Task: estimate the r²SCAN+rVV10 result for Ti₂TlC MAX phase.
Answer: E_form -0.71 eV atom⁻¹

Task: estimate the DFT-r2SCAN result for Mn₂Ni₂IrGa₅ (P4/mmm).
Answer: E_form -0.30 eV atom⁻¹